Relaxed structures from a DFT study of these cases:
- the reaction Al(OiPr)2* + F* + iPrOH(g) → Al(OiPr)3* + HF(g) at a top Al atom (originally bonded to 3 O and 3 F) on fluorinated α-Al2O3(0001), with 15.3 F per nm²
- the reaction Al(OiPr)3* → Al vacancy + Al(OiPr)3(g) at a top Al atom (originally bonded to 3 O and 3 F) on fluorinated α-Al2O3(0001), with 15.3 F per nm²
- the reaction Al* + 3 F* → Al vacancy + AlF3(g) at a top Al atom (originally bonded to 3 O and 3 F) on fluorinated α-Al2O3(0001), with 15.3 F per nm²
- the reaction Al* + 3 F* + 3 iPrOH(g) → Al vacancy + Al(OiPr)3(g) + 3 HF(g) at a top Al atom (originally bonded to 3 O and 3 F) on fluorinated α-Al2O3(0001), with 15.3 F per nm²
- a top Al atom (originally bonded to 3 O and 3 F) carrying 2 OiPr (the surface has 2 F fewer) on fluorinated α-Al2O3(0001), with 15.3 F per nm²
- a top Al atom (originally bonded to 3 O and 3 F) carrying 3 OiPr (the surface has 3 F fewer) on fluorinated α-Al2O3(0001), with 15.3 F per nm²

They can include metastable forms and reference structures, such as a clean host or a free molecule. Learned potentials proposed many of the starting structures, and made any amorphous part.

A slab (Al42C9F39H21O45), relaxed in r2SCAN+rVV10 with the first 28 atoms held:
156
Lattice="12.5758 0 0 -6.2879 10.891 0 0 0 25" pbc="T T F"
F 10.91 0.639 6
F 1.387 1.123 6.001
F 3.873 1.349 6.001
F 6.419 2.195 6.001
F 9.472 2.679 6
F -0.618 2.905 6
F 1.928 3.751 6
F 4.981 4.235 6
F 7.466 4.461 6
F -2.563 5.307 6
F 0.489 5.791 6
F 2.975 6.017 6
F 5.521 6.863 6
F -4.002 7.347 6
F -1.516 7.573 6
F 1.03 8.419 6.001
F 4.082 8.903 6
F 6.568 9.129 6
F -3.462 9.975 6
F -0.409 10.459 6
F 2.077 10.684 6
Al 5.391 1.038 6.824
Al 0.899 2.593 6.824
Al 8.984 4.149 6.824
Al 4.492 5.705 6.824
Al 0.001 7.261 6.824
Al -4.491 8.817 6.824
Al 3.594 10.373 6.824
Al 6.289 3.63 7.148
Al 1.797 5.184 7.144
Al -2.696 6.744 7.144
Al 0.901 9.855 7.144
Al 2.683 0.515 7.164
Al 10.789 2.066 7.163
Al 5.393 8.311 7.164
O -1.111 6.298 8.045
O 1.39 6.78 8.045
O -0.277 8.705 8.045
O 4.275 0.079 8.06
O 6.777 0.559 8.056
O 9.619 0.922 8.074
O -0.208 1.621 8.109
O 2.278 2.101 8.074
O 5.109 2.482 8.063
O 7.874 3.183 8.063
O 10.371 3.662 8.06
O 0.622 4.03 8.055
O 3.384 4.743 8.056
O 5.884 5.226 8.063
O 8.704 5.589 8.055
O 4.22 7.15 8.059
O 6.969 7.868 8.074
O -3.108 8.338 8.055
O 2.488 9.414 8.055
O 4.99 9.9 8.109
O -4.779 10.262 8.109
Al -0.893 4.664 8.848
Al 2.697 7.785 8.848
Al -1.801 9.333 8.848
Al 8.092 1.547 8.865
Al 3.583 3.111 8.865
Al 7.192 6.234 8.865
Al 0.001 0 9.019
Al 5.373 1.043 9.416
Al 8.987 4.13 9.415
Al 4.506 5.717 9.416
Al 0.001 7.261 9.387
Al 0.89 2.566 9.455
Al -4.51 8.838 9.455
Al 3.622 10.379 9.455
O 8.353 0.112 10.215
O 3.865 1.674 10.245
O 6.683 2.04 10.232
O 9.195 2.51 10.245
O 2.209 3.602 10.215
O 4.714 4.084 10.232
O 7.469 4.767 10.232
O -2.284 5.158 10.199
O 0.21 5.633 10.191
O 2.964 6.333 10.199
O 5.806 6.707 10.245
O 8.304 7.177 10.215
O -1.514 7.894 10.191
O 1.306 8.256 10.191
O -0.678 10.291 10.199
O -0.631 3.22 10.254
O 3.816 8.734 10.253
O -3.183 9.828 10.253
O 11.195 0.472 10.358
O 1.1 0.961 10.358
O 6.571 9.458 10.358
Al 1.795 5.197 11.099
Al -2.683 6.738 11.099
Al 0.89 9.846 11.099
Al 2.689 0.515 11.241
Al 10.786 2.071 11.241
Al 6.289 3.63 11.151
Al 5.391 8.305 11.241
Al 8.052 1.553 11.439
Al 3.608 3.142 11.439
Al -0.909 4.68 11.416
Al 7.206 6.196 11.439
Al 2.69 7.763 11.416
Al -1.78 9.339 11.416
Al 0.001 0 11.782
F 0.621 4.389 12.224
F -2.796 8.16 12.224
F 2.177 9.233 12.224
F 7.035 0.382 12.28
F 9.52 1.23 12.312
F 2.594 2.032 12.311
F 5.104 2.819 12.311
F 7.583 3.01 12.311
F -2.009 3.604 12.276
F 3.102 4.608 12.28
F 6.178 5.062 12.311
F 8.729 5.901 12.28
F -1.364 6.15 12.266
F 1.645 6.634 12.266
F 4.173 7.349 12.276
F 6.752 7.629 12.311
F -0.279 8.998 12.266
F -2.161 10.83 12.276
O -0.568 1.556 12.582
O 5.226 9.62 12.581
O -4.655 10.606 12.582
C -0.587 1.856 14.036
H 1.091 3.263 13.999
H -4.006 8.316 14
C 4.975 9.455 14.035
H 2.918 10.204 13.999
C -4.386 10.473 14.036
H -0.485 4.02 14.279
H 3.051 8.462 14.279
H -2.563 9.303 14.278
H 3.629 0.86 14.365
H 10.018 2.713 14.362
H 5.217 7.32 14.366
H -0.014 1.044 14.47
H 10.047 0.957 14.514
H 2.094 1.713 14.511
C 0.12 3.133 14.459
H 6.725 8.221 14.51
C -3.634 9.222 14.46
C 3.517 9.429 14.46
H -5.377 10.381 14.469
H 5.392 10.358 14.468
C 2.593 0.771 14.686
C 10.612 1.861 14.686
C 5.66 8.261 14.686
H 0.264 3.056 15.54
H -3.771 9.137 15.54
H 3.512 9.592 15.54
H 2.593 0.583 15.762
H 10.775 1.959 15.762
H 5.499 8.356 15.762

A slab (Al42C9F39H21O45), relaxed in r2SCAN+rVV10 with the first 28 atoms held:
156
Lattice="12.5758 0 0 -6.2879 10.891 0 0 0 25" pbc="T T F"
F 10.91 0.639 6
F 1.387 1.123 6.001
F 3.873 1.349 6.001
F 6.419 2.195 6.001
F 9.472 2.679 6
F -0.618 2.905 6
F 1.928 3.751 6
F 4.981 4.235 6
F 7.466 4.461 6
F -2.563 5.307 6
F 0.489 5.791 6
F 2.975 6.017 6
F 5.521 6.863 6
F -4.002 7.347 6
F -1.516 7.573 6
F 1.03 8.419 6.001
F 4.082 8.903 6
F 6.568 9.129 6
F -3.462 9.975 6
F -0.409 10.459 6
F 2.077 10.684 6
Al 5.391 1.038 6.824
Al 0.899 2.593 6.824
Al 8.984 4.149 6.824
Al 4.492 5.705 6.824
Al 0.001 7.261 6.824
Al -4.491 8.817 6.824
Al 3.594 10.373 6.824
Al 6.289 3.63 7.146
Al 1.797 5.185 7.146
Al -2.695 6.743 7.146
Al 0.901 9.854 7.146
Al 2.684 0.515 7.163
Al 10.789 2.066 7.162
Al 5.393 8.31 7.163
O 4.276 0.078 8.06
O 6.779 0.559 8.055
O 9.618 0.921 8.073
O -0.209 1.621 8.107
O 2.277 2.102 8.073
O 5.111 2.482 8.059
O 7.873 3.185 8.059
O 10.372 3.664 8.059
O 0.622 4.033 8.057
O 3.384 4.742 8.055
O 5.882 5.225 8.059
O 8.704 5.591 8.055
O -1.108 6.299 8.051
O 1.388 6.781 8.051
O 4.218 7.15 8.059
O 6.971 7.869 8.073
O -3.106 8.337 8.057
O -0.277 8.702 8.051
O 2.486 9.413 8.056
O 4.99 9.899 8.107
O -4.778 10.262 8.107
Al 8.093 1.551 8.86
Al 3.586 3.108 8.86
Al -0.894 4.665 8.853
Al 7.188 6.233 8.86
Al 2.697 7.784 8.853
Al -1.8 9.333 8.853
Al 0.001 0 9.017
Al 5.376 1.037 9.414
Al 8.991 4.137 9.414
Al 4.499 5.717 9.414
Al 0.001 7.261 9.398
Al 0.892 2.569 9.452
Al -4.508 8.835 9.452
Al 3.619 10.378 9.452
O 8.354 0.107 10.222
O 3.865 1.679 10.229
O 6.681 2.039 10.229
O 9.19 2.507 10.229
O -0.627 3.225 10.248
O 2.205 3.604 10.222
O 4.714 4.087 10.23
O 7.471 4.766 10.229
O -2.283 5.169 10.199
O 0.212 5.632 10.212
O 2.954 6.329 10.199
O 5.811 6.705 10.229
O 8.307 7.181 10.222
O -1.515 7.892 10.212
O 1.305 8.258 10.211
O 3.81 8.735 10.248
O -3.181 9.822 10.248
O -0.669 10.285 10.199
O 11.194 0.47 10.352
O 1.099 0.963 10.352
O 6.573 9.459 10.353
Al 6.289 3.631 11.147
Al 1.789 5.189 11.123
Al -2.688 6.748 11.123
Al 0.9 9.846 11.123
Al 2.692 0.515 11.221
Al 10.785 2.073 11.221
Al 5.389 8.303 11.221
Al 8.047 1.555 11.43
Al 3.612 3.145 11.43
Al -0.909 4.683 11.422
Al 7.207 6.191 11.43
Al 2.688 7.761 11.422
Al -1.777 9.338 11.422
Al 0.001 0 11.786
F -2.041 3.608 12.225
F 4.185 7.32 12.225
F -2.143 10.855 12.225
F 7.042 0.385 12.288
F 9.517 1.243 12.297
F 2.606 2.028 12.297
F 5.106 2.818 12.305
F 7.584 3.012 12.305
F 0.598 4.376 12.276
F 3.101 4.601 12.288
F 6.176 5.061 12.305
F 8.723 5.906 12.288
F -1.373 6.149 12.281
F 1.65 6.627 12.281
F 6.742 7.621 12.297
F -2.796 8.186 12.276
F -0.275 9.006 12.281
F 2.2 9.221 12.276
O -0.588 1.564 12.574
O 5.228 9.599 12.575
O -4.638 10.62 12.575
H 9.833 0.109 14.026
C -0.654 1.836 14.039
H 1.465 2.325 14.021
H 7.568 8.461 14.023
C 5.026 9.407 14.039
C -4.371 10.54 14.039
H 3.272 1.394 14.26
H 9.734 2.138 14.26
H 5.859 7.36 14.259
H 0.421 3.68 14.421
H -3.311 8.688 14.418
H 2.891 9.417 14.416
H 1.051 0.131 14.48
H 11.937 0.845 14.48
C 0.558 2.607 14.534
H -1.877 3.599 14.466
H 4.111 7.466 14.467
C -4.308 9.105 14.534
H 5.877 9.916 14.48
C 3.752 10.071 14.535
H -2.232 10.719 14.466
C 3.131 0.381 14.613
C 10.682 2.523 14.613
C 5.052 7.989 14.613
H 0.681 2.399 15.6
H -4.547 9.103 15.601
H 3.87 10.275 15.602
H 2.949 0.43 15.69
H 10.731 2.34 15.69
H 5.187 8.123 15.69

A slab (Al42C9F39H21O45), relaxed in r2SCAN+rVV10 with the first 28 atoms held:
156
Lattice="12.5758 0 0 -6.2879 10.891 0 0 0 25" pbc="T T F"
F 10.91 0.639 6
F 1.387 1.123 6.001
F 3.873 1.349 6.001
F 6.419 2.195 6.001
F 9.472 2.679 6
F -0.618 2.905 6
F 1.928 3.751 6
F 4.981 4.235 6
F 7.466 4.461 6
F -2.563 5.307 6
F 0.489 5.791 6
F 2.975 6.017 6
F 5.521 6.863 6
F -4.002 7.347 6
F -1.516 7.573 6
F 1.03 8.419 6.001
F 4.082 8.903 6
F 6.568 9.129 6
F -3.462 9.975 6
F -0.409 10.459 6
F 2.077 10.684 6
Al 5.391 1.038 6.824
Al 0.899 2.593 6.824
Al 8.984 4.149 6.824
Al 4.492 5.705 6.824
Al 0.001 7.261 6.824
Al -4.491 8.817 6.824
Al 3.594 10.373 6.824
Al 6.288 3.63 7.146
Al 1.798 5.184 7.144
Al -2.696 6.744 7.144
Al 0.901 9.855 7.146
Al 2.683 0.514 7.165
Al 10.79 2.066 7.163
Al 5.394 8.312 7.164
O -1.109 6.3 8.045
O 1.389 6.783 8.046
O -0.275 8.705 8.05
O 4.277 0.077 8.061
O 6.779 0.557 8.057
O 9.618 0.92 8.075
O -0.21 1.62 8.11
O 2.278 2.1 8.073
O 5.111 2.479 8.062
O 7.872 3.185 8.059
O 10.371 3.664 8.056
O 0.624 4.032 8.053
O 3.385 4.74 8.053
O 5.883 5.224 8.059
O 8.703 5.591 8.054
O 4.221 7.151 8.058
O 6.971 7.871 8.073
O -3.107 8.338 8.056
O 2.488 9.413 8.057
O 4.99 9.9 8.114
O -4.78 10.262 8.113
Al -0.892 4.665 8.843
Al 2.697 7.782 8.845
Al 8.091 1.55 8.861
Al 3.585 3.107 8.862
Al 7.188 6.234 8.861
Al -1.801 9.332 8.852
Al 0.002 0.003 9.031
Al 5.373 1.036 9.419
Al 8.988 4.137 9.411
Al 4.505 5.715 9.413
Al 0.003 7.264 9.392
Al 0.891 2.565 9.453
Al -4.512 8.839 9.456
Al 3.62 10.378 9.456
O 8.355 0.104 10.227
O 3.865 1.669 10.241
O 6.683 2.037 10.231
O 9.189 2.509 10.229
O -0.631 3.229 10.239
O 2.208 3.596 10.219
O 4.713 4.083 10.23
O 7.471 4.766 10.23
O -2.284 5.171 10.189
O 0.213 5.636 10.196
O 2.951 6.325 10.182
O 5.818 6.706 10.224
O 8.305 7.182 10.22
O -1.512 7.895 10.198
O 1.31 8.258 10.21
O -0.669 10.288 10.209
O 3.813 8.735 10.258
O -3.183 9.824 10.254
O 11.191 0.472 10.367
O 1.095 0.965 10.357
O 6.568 9.46 10.368
Al 6.29 3.63 11.147
Al 1.794 5.186 11.104
Al -2.686 6.744 11.105
Al 0.903 9.841 11.128
Al 2.677 0.506 11.241
Al 10.782 2.087 11.22
Al 5.396 8.305 11.226
Al 8.048 1.555 11.431
Al 3.613 3.133 11.435
Al -0.91 4.691 11.407
Al 7.206 6.194 11.433
Al 2.694 7.749 11.41
Al -1.774 9.337 11.421
Al 12.54 0.009 11.822
F -2.04 3.623 12.224
F 0.604 4.385 12.24
F 4.211 7.247 12.18
F -2.793 8.166 12.241
F 7.051 0.379 12.295
F 9.521 1.25 12.298
F 2.615 2.016 12.315
F 5.11 2.815 12.306
F 7.586 3.012 12.305
F 3.099 4.593 12.282
F 6.178 5.06 12.304
F 8.726 5.903 12.28
F -1.366 6.154 12.267
F 1.659 6.621 12.272
F 6.735 7.618 12.316
F -0.273 8.999 12.279
F 2.203 9.205 12.287
F -2.17 10.822 12.273
O -0.588 1.599 12.574
O 5.207 9.607 12.62
O -4.679 10.615 12.579
H 3.824 8.486 13.625
H 1.36 2.862 13.853
H -4.463 8.272 13.924
C 4.581 9.192 13.915
C -0.612 1.938 14.025
C -4.449 10.456 14.037
H 3.222 10.865 13.992
H 9.763 1.927 14.336
H -2.888 8.981 14.317
H 3.811 0.398 14.428
H 10.514 3.515 14.435
H 0.104 3.95 14.419
H 6.013 7.615 14.399
C -3.963 9.076 14.447
H -0.394 0.983 14.494
H 2.532 1.605 14.512
C 0.466 2.925 14.454
H -5.443 10.592 14.46
C 10.656 2.456 14.63
C 2.773 0.572 14.701
C 3.83 10.268 14.657
C 5.495 8.445 14.866
H 10.758 0.013 15.262
H 3.155 9.752 15.345
H 6.217 9.096 15.353
H 0.722 2.705 15.493
H -4.165 8.97 15.516
H 4.853 8.037 15.65
H 10.771 2.339 15.711
H 2.683 0.401 15.777

A molecule (AlC9H21O3), relaxed in r2SCAN+rVV10:
34
AlC9H21O3
Al -0.283 0.233 -0.158
O -1.007 -0.918 -1.15
C -1.279 -0.96 -2.544
C -2.039 -2.239 -2.838
C 0.015 -0.869 -3.336
H -1.912 -0.101 -2.807
H -1.422 -3.104 -2.584
H -2.953 -2.285 -2.245
H -2.305 -2.3 -3.895
H 0.666 -1.709 -3.08
H -0.18 -0.899 -4.41
H 0.537 0.064 -3.11
O 0.186 1.719 -0.796
C 0.806 2.86 -0.222
C 2.185 2.502 0.307
C -0.079 3.455 0.861
H 0.915 3.591 -1.034
H 2.794 2.063 -0.485
H 2.095 1.78 1.123
H 2.701 3.385 0.687
H -0.194 2.743 1.682
H -1.066 3.691 0.459
H 0.356 4.373 1.262
O -0.06 -0.108 1.477
C -0.288 -1.287 2.24
C -0.031 -0.96 3.699
C 0.599 -2.415 1.741
H -1.339 -1.588 2.122
H -0.67 -0.139 4.024
H 1.01 -0.659 3.833
H -0.228 -1.827 4.332
H 1.65 -2.13 1.835
H 0.385 -2.636 0.693
H 0.437 -3.326 2.321

A molecule (AlC9H21O3), relaxed in r2SCAN+rVV10:
34
AlC9H21O3
Al 0.323 -0.073 -0.753
O 1.425 -0.928 -1.687
C 2.063 -2.183 -1.524
C 1.036 -3.302 -1.482
C 2.942 -2.174 -0.283
H 2.7 -2.319 -2.407
H 0.399 -3.192 -0.6
H 0.408 -3.274 -2.374
H 1.523 -4.278 -1.435
H 3.655 -1.35 -0.329
H 3.501 -3.108 -0.192
H 2.323 -2.056 0.611
O -0.141 1.436 -1.328
C -1.046 2.438 -0.903
C -2.108 2.629 -1.972
C -0.274 3.718 -0.636
H -1.541 2.125 0.029
H -1.637 2.935 -2.908
H -2.648 1.698 -2.149
H -2.827 3.395 -1.675
H 0.228 4.043 -1.549
H -0.94 4.515 -0.3
H 0.486 3.556 0.131
O -0.266 -0.76 0.67
C -1.061 -0.328 1.761
C -0.331 0.749 2.546
C -1.383 -1.536 2.622
H -2.003 0.091 1.377
H -0.112 1.612 1.912
H 0.613 0.353 2.928
H -0.929 1.094 3.392
H -0.459 -1.968 3.012
H -1.895 -2.297 2.032
H -2.021 -1.258 3.463
